First-principles data

We ran SOGGA on Ca-site Ba ($\mathrm{Ba_{Ca}}$) (20-fold site) in Ca$_{3}$PtNi$_{8}$ (space group No. 166) (1/9 substitution) (remark: doubtful: it includes the strain energy of another functional's geometry) and found that its ΔE$_{sub}$ is 1.0 eV.

When SnSi$_{3}$CGe$_{3}$ (space group No. 160) is calculated with GFN1-xTB (tight binding), the electronic density of states near the Fermi level (within about 0.4 eV) is 0.152 states/eV per atom.

We ran PBEsol on Sc$_{6}$Zn$_{5}$Si (space group No. 65) and found that its E$_{form}$ is -0.5 eV atom⁻¹.

When MgSeO$_{4}$ (space group No. 82) is calculated with r2SCAN, the E$_{form}$ is -1.5 eV atom⁻¹. As measured, MgSeO4 (phase not stated) has a formation enthalpy of -968.51 kJ/mol (298 K).

We ran MACE-MPA-0 (machine-learned potential) on Sr$_{4}$ZnIn$_{3}$ (space group No. 123) and found that its bulk modulus K is 28 GPa.

When the (100) surface of FePt2Ni (space group I-4m2) (9.3 Å film) is calculated with HISS, the net magnetic moment μ is 1.3 μB/atom.

When the (110) facet of TiRuFeAl (space group No. 216) (8.4-Å-thick slab) is calculated with BEEF-vdW, the net magnetic moment μ is 0.2 μB/atom.

When Sn-site Cr ($\mathrm{Cr_{Sn}}$) in niggliite (PtSn) (1/16 substitution) is calculated with r2SCAN, the ΔE$_{sub}$ is 1.2 eV.

We ran HSE12s on the (110) facet of Ir$_{2}$Ni$_{5}$Ga (space group No. 69) (6.3-Å-thick slab) and found that its net magnetic moment μ is 0.8 μB/atom.

When YRh$_{2}$As$_{2}$ (space group No. 129) is calculated with PET-MAD-S 1.6 (machine-learned potential), the volume per atom is 18 Å^3/atom.

We ran PBEsol on Y$_{2}$Pt$_{10}$Al$_{3}$Ga (space group No. 38) and found that its E$_{form}$ is -1.0 eV atom⁻¹.

We ran r2SCAN+SOC on a neutral Ga-on-Sb antisite ($\mathrm{Ga_{Sb}}$) (site 6 of 6) in Ga$_{2}$Al$_{2}$AsSb$_{3}$ (space group No. 8) (48-atom supercell, elemental reference states) (remark: doubtful: it includes the strain energy of another functional's geometry) and found that its E$_{f}$ is 2.0 eV.